first transition state in the aqueous cleavage of the Si-Si bond of Si(SiH₃)(OH)₂-SiH₃ (a cluster model of silicon) by HF₂⁻, 6 further explicit waters, etchant at 1 mol/L, associative path; at this point: Si-F forms by ωB97M-V/SMD//B3LYP-D4 => Si-Si WBO (bond to leaving group) 0.86, IAO atomic charge at the Si centre 1.13 e, q_IAO(leaving Si) 0.24 e, Wiberg index for the partially formed Si-F bond 0.23
germanium (space group Fd-3m) with a substitutional cadmium concentration of 1.4×10²¹ atoms/cm³ (3.12 at.%), periodic array of neutral dopants, at the undoped r2SCAN lattice, no spin-orbit coupling, conduction band edge taken at L by TASK on r²SCAN geometries (remark: the same calculation in HSE06 missed its lab check) => BM shift (undoped host, RBA, same hole density p) 1.384 eV, rigid-band m*_opt of the dopant-free host at matched hole concentration 0.341 m₀, unscreened free-carrier plasma energy from rigid emptying of the undoped host's valence bands to the same hole concentration 3.32 eV
unsupported ultrathin film of rutile-phase TiO₂ (P42/mnm) consisting of 6 cation planes parallel to (110), 2×1 cell, bare, doped with 2 Sc for Ti and 1 O vacancy per 38 Å² cell, dopants in the second cation layer by one-shot HSE06 on r²SCAN+rVV10 orbitals and geometries (remark: the same calculation in r2SCAN+rVV10 missed its lab check) => E_seg, energy with the dopants at the segregated site minus that with them at the film center -0.228 eV per Sc
a single Sb adatom at a close-packed step of Au(100) by r²SCAN+rVV10 => distance to the nearest Au atom at the step's foot 2.75 Å, Bader partial charge at the base of the step 0.54 e, Hirshfeld spin moment, absolute value, at the step's foot 0.00 μ_B
amorphous ternary oxide containing indium and zinc in a mole ratio of 1 to 2, Zn atom (bonded to 4 O; 3.98 Å from the defect) at an O vacancy holding two H (charge +2; as one H on metal and a hydroxyl; the missing O was bonded to 2 In and 1 Zn; nearest metals Zn at 1.9 Å, In at 2.0 Å, In at 2.0 Å, In at 3.2 Å and Zn at 3.9 Å) by r2SCAN meta-GGA (remark: not checked against measurements; a learned potential made the glass; without the cell's charged background, about 0.2 eV higher per unit of positive charge; with the core hole its sign may differ) => Zn 1s binding energy shift in the initial-state approximation, relative to the Zn mean in the pristine film 0.12 eV, initial-state Zn 1s core-level shift (CLS) from the same atom's binding energy in the pristine structure 0.04 eV
amorphous In-Ga-Zn-O (In:Ga:Zn = 2:3:1), Ga atom (bonded to 4 O; 3.73 Å from the defect) at an O vacancy (charge 0; the missing O was bonded to 1 In and 2 Ga; nearest metals Ga at 1.7 Å, Ga at 1.8 Å, In at 2.6 Å, In at 3.2 Å and Zn at 3.5 Å) by LAK on r²SCAN geometries (remark: such values missed their lab check; a learned potential made the glass) => ⁷¹Ga quadrupolar coupling constant C_Q 16.1 MHz
GaAs, As vacancy neighboring As-site Te (V_{As}–Te_{As}), net spin 0 μB at charge +2 and 1 μB at charge +1 by r²SCAN + one-dimensional multiphonon theory with HSE06 coupling (remark: one charge is never the lowest (negative U); one vibration describes it poorly; from an extrapolated curve; other routes probably dominate; such values missed their lab check badly, and real capture can be far faster) => direct multiphonon electron capture cross-section at room temperature, charge state +2 3.6e-14 cm²
gaseous ScCl3(SMe2), name: trichloro(dimethyl sulfide)scandium by binary-encounter-Bethe (BEB) theory on G0W0 levels//ωB97X-D3(BJ) (remark: not checked against measurements) => total electron impact ionisation cross-section at 12 eV 0.438 Å², total electron impact ionisation cross-section at 15 eV 3.71 Å², total electron impact ionisation cross-section at 20 eV 9.36 Å², total electron impact ionisation cross-section at 30 eV 17.0 Å², total electron impact ionisation cross-section at 50 eV 22.7 Å², total electron impact ionisation cross-section at 70 eV 23.6 Å²
amorphous In-Ga-Zn oxide (In:Ga:Zn = 1:3:6), metal with a share of the trapped electrons at an O vacancy (charge 0) by LAK on r²SCAN geometries (remark: such values missed their lab check, which had only other elements; a learned potential made the glass; some sites may ionize in a larger cell) => site-averaged magnitude of C_Q for ¹¹⁵In (5 sites with In in that position) 276 MHz, ¹¹⁵In nuclear quadrupole coupling constant C_Q (absolute value, minimum over 5 indium sites) 185 MHz, largest absolute ¹¹⁵In quadrupole coupling constant C_Q among 5 sites where the atom is In 344 MHz, 1σ width of the distribution of indium-115 quadrupolar coupling (C_Q) magnitudes over 5 In sites 64 MHz
thermal ALD of Mo2N on Mo/N-terminated β-Mo2N(001) from MoBr4, then H2, then NH3, doses: 10 Pa for 2 s then 100 Pa for 10 s then 100 Pa for 10 s, with 5 s purges by a mean-field microkinetic model on RPBE//rev-vdW-DF2 (worse than guessing on published processes) (remark: this model missed its lab check; the model lacks some of a nitride's states, so a lack of growth may be false; growth from the precursor alone may be false; saturation is unsure, as dense layers rebuild the surface; no growth of Mo2N; that may be false, as this functional puts deposition too far uphill) => net number of Mo atoms deposited per unit area per cycle at 400 °C 0.00 atoms/nm², net number of N atoms deposited per unit area per cycle at 400 °C 0.00 atoms/nm²
the reaction CH3CH2OH* → CH3CHOH* + H* on Ir(111) precovered with 1.9 (MeCp) per nm², 1.61 nm² cell by optB88-vdW//rev-vdW-DF2 (remark: the same calculation in rev-vdW-DF2 missed its lab check on clean surfaces' barriers; it binds differently on the clean surface; the clean surface's cell may differ in width) => change in transition-state energy from the clean surface, with both energies relative to the gas 0.08 eV
YCoGe2 [Cmcm] by GGA-PBEsol (remark: not checked against measurements) => total Fermi surface area, summed over both spins 23.1 Å⁻², average Fermi velocity 5.68 ×10⁵ m/s, DOS at E_F 0.451 states/(eV atom)
tetragonal rutile SnO₂, O vacancy neighboring Sn-site Ga (V_{O}–Ga_{Sn}), charge +2, spin 1/2, about Cs symmetry, nucleus: Sn with 6 O at 2.04 to 2.08 Å, 4.7 Å from the atom with the most spin by PBEsol on HSE06 geometries => ∫(ρ↑ − ρ↓) dV over the atom's Voronoi cell -0.001 electrons
clean Si(001)-(2×1), reaction PH2C(CH3)3(g) → PHC(CH3)3* + H* (dissociative adsorption) at neighbouring atoms of two dimers in one row (bare Si and bare Si), 2.36 nm² cell by r²SCAN+rVV10 (remark: this method missed its lab check on barriers; the path was followed in a higher electronic state) => activation barrier from the adsorbed state 0.67 eV
(0001)-oriented β-Si₃N₄ covered by NH₂ and NH species at respective areal densities of 6.0 and 6.0 per nm², etch step (*N)2(*NH)Si(OH) + H2O(g) + H2O(g) → (*N)(*NH)Si(OH)2 + *NH + H2O(g) (H2O breaking the Si-N back bond (to *N), with a second H2O as the proton's relay), 1.50 nm² cell by rev-vdW-DF2//r²SCAN+rVV10 (remark: not checked against measurements; a better way to the gas may need less) => desorption energy E_des of the volatile product 0.31 eV
tetragonal PbTiO₃ [P4mm, #99], Ti-site Mo (Mo_{Ti}) by HSE06 hybrid DFT => classical electron capture barrier for charge state +2 0.15 eV
low-cristobalite SiO₂(101) (single-silanol coverage: 4.9 nm⁻²), band of the Hf-O stretch of O bonded to Hf (one mode per cell) at the reacting site after the step O-HfCl3* + O → O-HfOCl2* + Cl (earlier: HfCl4 binds at O-H and loses Cl as HCl), 1.6 nm² cell by r²SCAN+rVV10 (remark: the product may have lower forms) => mean internuclear distance r of the bonds taking part in the stretch 1.977 Å, bond-projected interatomic force constant in Cartesian coordinates 17.4 eV/Å²
AuAl₂ [Fm3̄m, #225], freestanding [110]-oriented nanowire, 0.57 nm in diameter,, 6 atoms per repeat, as Al4Au2 by r2SCAN meta-GGA (remark: partly reconstructed from the ideal cut; magnetic here, unlike the bulk, perhaps spuriously; another spin state competes) => max. site magnetic moment 0.04 μ_B, min. on-site moment μ_min (negative if antiparallel to μ_max) -0.03 μ_B, net magnetic moment per 6-atom cell (sum of atomic moments) 0.00 μ_B
elementary step CH₃C(CH)NH₂* + * → CH₃C(C)NH₂* + H* on Pt(111) by r²SCAN+rVV10//rev-vdW-DF2 (remark: the same calculation in rev-vdW-DF2 missed its lab check) => activation energy from the adsorbed reactant 0.48 eV
reaction 11/3 AlH3(N(CH3)3)(g) + 1/2 [NiCl2]2(g) → NiAl3(s) + 2/3 AlCl3(g) + 11/3 N(CH3)3(g) + 11/2 H2(g) by RPBE//rev-vdW-DF2 (remark: this method missed its lab check, putting depositions too far uphill) => electronic reaction energy ΔE_r -4.90 eV, Gibbs reaction energy at 200 °C, all gases at 1 bar each -8.13 eV, Gibbs reaction energy at 300 °C, all gases at 1 bar each -8.75 eV, Gibbs reaction energy at 400 °C, all gases at 1 bar each -9.38 eV
aqueous cleavage of the Sn-O bond of Sn(CH3)(OH)2-OSn(OH)2CH3 (a cluster model of a tin-oxo resist) by HF2⁻ with NH4⁺, 3 further explicit waters, etchant at 1 mol/L, its parts already together, a path on which the metal first binds the new group by ωB97M-V/SMD//B3LYP-D4 (remark: this method missed its lab check; includes the metal's uptake of water; the metal may hold too few waters; forms with a further bridge, which can be much lower, were left out) => complexation free energy at 25 °C (reactant complex minus separated reactants) -21.5 kJ/mol, first transition-state free energy referenced to the reactants at infinite separation (tin–fluorine bond formation, 25 °C) -0.2 kJ/mol, relative free energy of TS2 at 25 °C (Sn-F bond formation, separated reactants taken as zero) -21.3 kJ/mol, Gibbs free energy of the second intermediate (bond intact, new non-water ligand on the metal) relative to the separated reactants at 25 °C -59.1 kJ/mol, ΔG(TS3, 2 H transfers) vs. separated reactants at 25 °C -31.8 kJ/mol
vitreous GeS₂, reaction S-S + H2O → S-OH + H-S of one molecule with one S-S bond, at one 2.05 Å bond picked for a low product, with the attacked S bonded to 2 S, and the leaving S to 1 S and 1 Ge at an angle of 98° to the bond by transition-state theory on r²SCAN+rVV10 (remark: not checked against measurements; a learned potential made the glass; no tunnelling or back reaction) => lg A at 900 °C (prefactor A in s⁻¹, incl. ZPVE contribution) 11.0
fluorinated m-HfO₂(1̄11) at a coverage of 18.3 F atoms nm⁻², surface Hf atom (bonded to 3 O and 4 F, and to N of the adsorbate; 2.2 Å below the adsorbate-free surface's top heavy atom) beside intact adsorbed N2H4, coverage 0.76 per nm² by r²SCAN ΔSCF on r²SCAN+rVV10 geometries (remark: its lab check passed, but had no case like this; the surface is metastable, as it has a lower form; a bond of the surface opens; less sure for a transition metal in a compound) => Hf 4f7/2 core-level shift with respect to the substrate line 0.88 eV, Hf 4f7/2 initial-state shift vs. the substrate line 0.65 eV, final-state relaxation term in BE(Hf 4f7/2) − BE(substrate Hf 4f7/2) 0.23 eV
pristine (110) facet of InAs, recoil ejection of In from the surface, kick along the outward normal to the In atom, which has 3 In-As bonds to the surface and lies 0.72 Å below the highest atom, 1.57 nm² cell at 0 K, one trajectory after a recoil of 6.49 eV by r²SCAN molecular dynamics => increase in potential energy at t = 139.29 fs 3.81 eV, increase in potential energy at t = 162.51 fs 4.25 eV, increase in potential energy at t = 193.27 fs 4.69 eV, increase in potential energy at t = 227.64 fs 4.91 eV
cubic Y2O3 [Ia-3], vanadium (V, which isn't a vacancy) on Y's site, in its lowest form at each charge by HSE06 hybrid DFT (remark: the supercell may bias an open shell's anisotropy; not checked against measurements) => P_min (q = +1, E_F at VBM), lowest principal value of the elastic dipole tensor P_ij (P > 0 for expansion) -14.5 eV, middle eigenvalue of the elastic dipole tensor, charge state +1, E_F at the valence band maximum (positive for lattice expansion) -12.9 eV, highest principal component of the elastic dipole tensor, P_max (charge state +1, Fermi level at the valence band maximum, positive for expansion of the host) -12.6 eV
TS1 for Al–N cleavage by H₃PO₄ in the AlN cluster model AlCl₂(H₂O)-NH₂ in aqueous solution, 3 further explicit waters, etchant at 1 mol/L, a path on which the metal first binds the new group; at this point: Al-O forms by B3LYP-D4/C-PCM => r(Al–N_leaving) 1.972 Å, imag. freq. (abs. value) 40 1/cm, incipient Al–O bond length 3.067 Å, attack angle relative to the bond to the leaving group 67 °
one Cr adatom at the triangular-microfaceted B step of the Rh(111) surface by transition-state theory on RPBE with PBEsol's prefactor (remark: the same calculation in r2SCAN+rVV10 missed its lab check on barriers; the search for paths was incomplete; a saddle lies slightly off the traced path; the prefactor is assumed, and may be tenfold off) => Γ_ex per path for step descent at 25 °C 2.2e+07 s⁻¹, Γ_ex per path for step descent at 100 °C 2.3e+08 s⁻¹, Γ_ex per path for step descent at 250 °C 3.3e+09 s⁻¹, Γ_ex per path for step descent at 400 °C 1.5e+10 s⁻¹
GaN, N-site S neighboring Ga-site Ca (S_{N}–Ca_{Ga}), net spin 1 μB at charge +1 and 0 μB at charge 0 by HSE06 hybrid DFT => donor level (+1/0) above E_v 0.28 eV, donor ionization energy (+1/0) 2.93 eV
a single W adatom on one layer of pseudomorphic Ir on Cu(111) by r²SCAN+rVV10 (remark: this method missed its lab check on metal adatoms; the adatom is metastable, as it's lower once it enters or rearranges the surface; the adatom is partly embedded, or the surface buckles under it; the added element's arrangement is assumed) => adatom adsorption energy, E_ads = E(slab+atom) − E(slab) − E(atom) -6.695 eV
interstitial C at the coincidence interface of Si-terminated CoSi2(111) with Si-terminated 3C-SiC(111), one solute atom per 1.10 nm², matched at 9:13 surface cells, rotated by 13.9°, SiC strained by 1.5% and 1.5% by GGA-PBEsol (remark: the same calculation in r2SCAN missed its lab check; an idealized interface, with no sites tried inside the SiC; it's nearly two separate defects in one place; on the faces it's nearly two separate defects) => Rice-Wang ΔW_sep per solute, solute retained on the cleaved CoSi₂ surface (< 0 embrittling) 0.52 eV
reaction Ni(tmeda)* → Ni(CH3N(CH3)CH2CHN(CH3)CH3)* + H* on Ni/Si-terminated NiSi(010) (axes b < a < c), tmeda: tetramethylethylenediamine by rev-vdW-DF2 (remark: this method missed its lab check; the barrier may be too low, as DFT didn't follow the whole path; the barrier may be far too high, as the path may not begin at the reactant's lowest pose) => activation energy from the adsorbed reactant 1.26 eV
AlH₃(N(CH₃)₃)(a) → AlH₃(a) + N(CH₃)₃(a) over Ru (0001) at an Al precoverage of 13.8 per nm², 1.02 nm² cell by RPBE//rev-vdW-DF2 (remark: the surface itself rearranges; no saddle, as the path falls straight to the products) => E_a,app along the proposed path (gas-phase reactant as reference) 0.11 eV